Calculated properties

1. Y3GeC [Cmcm], neutral Ge vacancy, 30-atom cell, from the pure elements: MACE-MPA-0 (machine-learned potential) defect formation energy 2.59 eV
2. monoclinic tantalum trisulphide [P21/m]: DFT-LDA (remark: doubtful: it includes the strain energy of another functional's geometry) E_f -1.13 eV atom⁻¹
3. tetragonal AlGa3P2As2 [P-4m2]: HSE theoretical widest band gap in the vicinity of the Fermi level 2.041 eV, theoretical E_LUMO − E_HOMO 2.041 eV
4. rhombohedral Pd4Rh [R-3m], N_i[0] defect, 35-atom cell, Pd-rich: optB88-vdW (remark: doubtful: it includes the strain energy of another functional's geometry) defect formation energy 1.47 eV
5. monoclinic MoWS3Se [Cm], two-dimensional crystal, 5 layers: rVV10 cleavage energy E_cl 0.51 J/m²
6. tetragonal Al3CuCo2 [P4/mmm]: GGA-PBEsol E_f -0.49 eV atom⁻¹
7. monoclinic AlIn5P6 [C2], Sn_P defect (site 3 of 3), 1 in 18: PET-OMat-S (machine-learned potential) substitutional energy 1.74 eV
8. Mg3ZnO4 [Imm2], (100) surface, 8.7 Å film: HSE theoretical minimum vertical band gap 3.898 eV
9. trigonal Co2RuMo3Si3 [P3m1], (11-20)-oriented surface, 5.9 Å film: HSE DOS near E_F (about ±0.2 eV) 0.415 states/eV per atom
10. La2NiAu2 [C2/m], (010) surface, 4.0 Å film: r²SCAN+rVV10 DOS near E_F (about ±0.2 eV) 0.723 states/eV per atom
11. ZrVS2Se2 [P2/m]: DFT-LDA net magnetization 0.16 Bohr magnetons per atom
12. MgZn2S2Te [Imm2], (100) surface, 8.0 Å film: HISS ionization energy 6.04 eV
13. Ti2ZrMoC4 [R3m], Sc substituting for Zr, 1 in 4: r²SCAN a-axis length 3.120 angstrom, c-axis length 30.77 angstrom, doped-site bond distance d_avg, averaged over the 6 nearest neighbours 2.285 angstrom, volumetric strain based on volume per atom -0.500 %
14. monoclinic Cu12Ca [C2/m], Vac_Cu[0] defect (site 1 of 3), 26-atom cell: BEEF-vdW DOS near E_F (about ±0.4 eV) 0.305 states/eV per atom
15. hexagonal SrHOBr [P63mc], Cl_O defect, 1 in 8: GGA-PBEsol (remark: doubtful: differences from other cells or methods may come from unequal k-meshes, smearings or other settings) largest on-site spin moment 0.650 μB
16. rhombohedral Si4GeSn3 [R3], Vac_Si[0] defect (next to 1 Ge and 3 Sn), 32-atom cell: r²SCAN DOS near E_F (about ±0.4 eV) 0.265 states/eV per atom